First-principles data

Al3Hf3Ti2 [P63/mcm, no. 193] by r2SCAN → formation energy from the elements -0.39 eV atom⁻¹
AgAlGeSe4 [I-4] by r²SCAN+rVV10 → formation energy from the elements -0.54 eV atom⁻¹
CoEr2Ga3 [P63/mmc, no. 194], (10-11) facet by RPBE → adsorption energy of atomic hydrogen at the GGA-RPBE level -0.60 eV
TiTa3 [Cmmm] by r2SCAN → mass density 13.70 g cm⁻³, decomposition energy (negative if stable) 48 meV atom⁻¹, cohesive energy (E_coh) 7.10 eV atom⁻¹, total DOS at the Fermi energy 1.36 per eV per atom
wolframite-type MgWO4 [P2/c] by G0W0@r²SCAN, before the exciton → theoretical G0W0 band gap without excitonic effects 5.41 eV
Li4WO5 [I4] by the study of doping limits (r²SCAN, against HSE06's band edges) → E_CBM − E_pin for n-type doping -0.04 eV
IrMgY [Pnma, no. 62] by r2SCAN → minimum anti-site pair energy 1.12 eV
CrNb2Sb5Ti8 [I422, no. 97] by r2SCAN → bulk modulus K 123 GPa
GaHgSbTe [R3m, no. 160] by the study of doping limits (r²SCAN+rVV10, against HSE06's band edges) → E_CBM − E_pin for n-type doping -0.34 eV, p-type Fermi-level pinning energy above the valence-band maximum 0.17 eV, lower of the n-type and p-type doping limits -0.34 eV
Gd4Mo4O11 [Pbam] by HSE06 → theoretical minimum vertical gap between the valence and conduction bands 0.75 eV
yttrium gallium garnet (Ga5O12Y3), oxygen self-interstitial (O_i) by the study of a defect (r²SCAN, against HSE06's band edges) → formation energy of the defect with the Fermi level at mid-gap, under growth conditions that favour it 3.11 eV, midgap interstitial formation energy E_form relative to the elemental phase 2.01 eV
Ag7CuLa8O16 [P-1, no. 2], (210) facet by r2SCAN → ionization potential 4.24 eV
Cu3GeS4 [Pmn21, no. 31] by r2SCAN → theoretical band gap Eg 0.00 eV
AsBiOSr4 [I4mm, no. 107] by r²SCAN+rVV10 → bulk modulus K 45 GPa
MnO6Ta2 [P42/mnm, no. 136] by r2SCAN → magnetization M 0.00 Bohr magnetons per atom
Fe4CoSiB2 [I4/mcm], (114) surface by r2SCAN → surface energy γ 2.34 J/m2
GeTe8V4 [F-43m, no. 216], (100) facet by r2SCAN → E_vac − EF 5.01 eV
LaNi2Rh3 [Cmmm, no. 65] by r2SCAN → mass density 9.75 g cm⁻³, cohesive energy (E_coh) 5.22 eV atom⁻¹, total DOS at the Fermi energy 1.168 per eV per atom
GeLaMn2N [Cmcm, no. 63] by r²SCAN+rVV10 → E_surf for the lowest-energy termination of the most easily formed face 1.35 J/m2
Ca2O7Sb2 [Fd-3m, no. 227] by r²SCAN+rVV10 → formation energy from the elements -2.40 eV atom⁻¹
Sr4PdZn3 [Pmm2], neutral Zn vacancy, Zn-rich by r2SCAN → defect formation enthalpy ΔHf 0.69 eV
CSbTi3 [Imma, no. 74] by r2SCAN → atomic volume 15.1 Å3/atom
Bi3Sc10Te3 [P-62m, no. 189] by r²SCAN+rVV10 → E_surf for the lowest-energy termination of the most easily formed face 0.90 J/m2
Ge3Se2Te [P3m1, no. 156], (10-13) facet by r2SCAN → surface energy γ 0.21 J/m2